Computed values

Formula; Symmetry; System; Method; Remark; Result
InGaPAs; P3m1; -1.6% equibiaxial strain in (0001); PBEsol; without LO-TO splitting; top zone-centre optical mode 322 cm^-1
Al4P3As; Amm2; +2% biaxial strain in the (001) plane, other dimensions held; LDA; -; direction-averaged hole mass mh (harmonic mean) 0.277 m_e
PbV3O8; Cmmm; -; PBEsol; without LO-TO splitting; top zone-centre optical mode 697 cm^-1
IrIn6Si2O8; Fm-3m; -2.4% biaxial strain in the (001) plane; revTPSS; doubtful; DOS near EF (about ±0.4 eV) 0.141 states/eV per atom
Zn2SnSiO6; R3; -; PBE; -; conduction-band effective mass 0.24 m_e
AlB4N5; Cm; at p = 12 GPa; HSE06@PBE; -; calculated band gap 3.30 eV
In3Ga4AlAs8; Pm; -; PBE; -; volume per atom 25.9 Å³/atom
Sr2FeTaO6; P4/mmm; ε_[100] = +1.6%, uniaxial; LDA; -; "DOS near EF (about ±0.2 eV) 0.277 states/eV per atom; spin polarisation of the electronic states near the Fermi level -42.18 %; maximum site-projected spin moment 3.162 Bohr magnetons"